| formula | system | theory | remark | CBM depth below vacuum [eV] |
|---|---|---|---|---|
| Bi5SbS3Te6 | Se on the Te site (Se_{Te}) (site 2 of 6) in a sheet, 1 in 12 | r2SCAN | doubtful: the cells may differ in a second way, such as a distortion that only some of them made, so their differences needn't come from the stated change | 4.32 |